We ran rev-vdW-DF2 on r2SCAN+rVV10 geometries on Ag adatom on suspended single-layer 1H-MoS2 with a single Nb_Mo substitution (remark: the same calculation in r2SCAN+rVV10 missed its lab check) and found that its binding energy at the global-minimum site with respect to the free atom, positive if bound is 1.99 eV, its energy at the top of the pass-through barrier, relative to the atom far from the sheet is 4.91 eV, its energy at the most stable site relative to an adatom on the pristine sheet is -1.28 eV and its transition-state energy of through-layer migration, adatom on the pristine layer as reference is 5.62 eV. We ran RPBE on r2SCAN+rVV10 geometries on a lone chromium (Cr) atom on free-standing monolayer h-BN with a six-atom vacancy cluster forming one ring (remark: the same calculation in r2SCAN+rVV10 missed its lab check) and found that its binding energy at the global-minimum site with respect to the free atom, positive if bound is 4.15 eV and its energy at the most stable site relative to an adatom on the pristine sheet is -4.28 eV. We ran rev-vdW-DF2 on r2SCAN+rVV10 geometries on an isolated Li atom on unsupported graphene with a divacancy whose rim has 4 C sites occupied by O (remark: the same calculation in r2SCAN+rVV10 missed its lab check) and found that its binding energy at the global-minimum site with respect to the free atom, positive if bound is 2.69 eV and its energy at the most stable site relative to an adatom on the pristine sheet is -1.38 eV. We ran r2SCAN+rVV10 on one Cs adatom on unsupported graphene with a four-atom hole (a C and its three first neighbours) whose 6 dangling bonds are each passivated by one H (remark: this method missed its lab check) and found that its binding energy at the global-minimum site with respect to the free atom, positive if bound is 2.23 eV, its energy at the top of the pass-through barrier, relative to the atom far from the sheet is 1.01 eV, its formation energy at the most stable site, referenced to bulk Cs is -1.45 eV, its ETS for penetration vs. bulk Cs is 1.79 eV, its energy at the most stable site relative to an adatom on the pristine sheet is -0.48 eV and its transition-state energy of through-layer migration, adatom on the pristine layer as reference is 2.76 eV. We ran r2SCAN on a pair of nitrogen and oxygen interstitials in molybdenum (space group Im-3m, no. 229) (supercell, N_sites = 108) (remark: not checked against measurements; the interaction reaches far, so further shells and periodic images may matter) and found that its E_bind for the most energetically favourable geometry found (positive if bound) is 0.569 eV. We ran rev-vdW-DF2 on r2SCAN+rVV10 geometries on single Cu atom on unsupported 1H-phase WS2 monolayer with one substitutional O at an upper-face S site (remark: the same calculation in r2SCAN+rVV10 missed its lab check) and found that its binding energy at the global-minimum site with respect to the free atom, positive if bound is 1.08 eV, its energy at the top of the pass-through barrier, relative to the atom far from the sheet is 3.83 eV, its energy at the most stable site relative to an adatom on the pristine sheet is 0.03 eV and its transition-state energy of through-layer migration, adatom on the pristine layer as reference is 4.94 eV. We ran RPBE-D3(0) on r2SCAN+rVV10 geometries on an isolated sulfur atom on freestanding graphene with a one-ring, six-atom nanopore whose 6 rim carbons are replaced by oxygen (remark: barely checked against measurements) and found that its adsorption energy E_ads at the most favourable site (referenced to the free atom, positive means bound) is 1.71 eV. We ran PBEsol on rescaled r2SCAN geometries on the Ti-Ti pair (Ti on Al's site) in Al (space group Fm-3m) (108-site supercell, 4.96 Å apart, on lattice sites 4.88 Å apart, sharing 2 host neighbours) (remark: the same calculation in r2SCAN missed its lab check on indium's pairs in Cu and Ag; takes r2SCAN's k-mesh correction, which is too large for this functional) and found that its Eb (positive if bound) is 0.011 eV.